Simulation summary

Calculations on W3ZrS6Te2 (Imm2) (-2% uniaxial strain along [001]) with r2SCAN+D3(BJ) yield a d_max from Te to its first coordination shell of 2.733 Å and a mean transverse normal strain of 0.351 %.
Calculations on C12H8N2Te4 (P-1) (-1% biaxial strain parallel to (001)) with r2SCAN+D3(BJ) yield a d_max from Te to its first coordination shell of 2.064 Å and an out-of-plane strain normal to (001) of -0.754 %.
With r2SCAN, we obtain for La2YBiTe2 (Imm2) (ε_[001] = +1.2%, uniaxial) a d_max from Te to its first coordination shell of 3.298 Å and a mean transverse normal strain of -0.392 %.
Calculations on ordered As2Te1.5S1.5 (Cm) (+1.2% biaxial strain parallel to (001)) with HSE06+D3 yield a d_max from Te to its first coordination shell of 3.055 Å and an out-of-plane strain normal to (001) of -0.783 %.
Calculations on ZrTeSe4 (C2/m) (+3% biaxial strain in the (100) plane) with HSE06+D3 yield a d_max from Te to its first coordination shell of 2.792 Å and an out-of-plane strain normal to (100) of -1.968 %.
Calculations on BiSbP2Te6 (Cm) (-3% biaxial strain parallel to (100)) with r2SCAN+D3(BJ) yield a d_max from Te to its first coordination shell of 3.074 Å and an out-of-plane strain normal to (100) of 2.308 %.
Calculations on TeSeO4 (Ima2) (-3% biaxial strain parallel to (100)) with r2SCAN yield a d_max from Te to its first coordination shell of 2.225 Å and an out-of-plane strain normal to (100) of 0.310 %.
With r2SCAN+rVV10, we obtain for ZrSnTe10 (Amm2) a d_max from Te to its first coordination shell of 3.950 Å.